Calculated properties

tetragonal magnesium selenide in P4_2/mnm by r2SCAN+rVV10 → m_h (∥ ab) 1.2 m_e, hole effective mass along the c axis 2.2 m_e
ScRuSi in Pnma by r²SCAN → real part of the relative permittivity at 633 nm 5.8, imaginary part of the dielectric constant at a wavelength of 633 nm 20
hexagonal potassium phosphide in P6_3/mmc by r2SCAN+rVV10 → modulus of elasticity in shear 8.3 GPa, tensile modulus 21.3 GPa, transverse contraction ratio 0.29, ρ 1.80 g/cm3, incompressibility K 16.7 GPa, universal anisotropy index (5G_V/G_R + K_V/K_R − 6) 0.78
triclinic Mn15O28 in P-1 by HSE → size of the largest magnetic moment inside any manganese atomic sphere 3.55 μ_B